Calculated properties

orthorhombic Zr2CrTi2Mn (space group Cmcm, #63)
functional: r²SCAN
remark: doubtful: it includes the strain energy of another functional's geometry
mixing enthalpy with respect to P63/mmc Zr2CrMn3 and P63/mmc Zr2CrTi3: 4.872 meV per atom